First-principles data

rhombohedral Hf₅N₂ [R-3m], (10-17) surface; r2SCAN; work function φ 4.08 eV
rhombohedral SnAu₂Ag₃ [R32], (01-12) surface; r2SCAN; work function φ 4.57 eV
tetragonal Ir₄Y₅Ge₁₀ [P4/mbm], (101) surface; r2SCAN; work function φ 3.97 eV
Ta5Al3C [P63/mcm], (21-30) surface; r2SCAN; work function φ 4.57 eV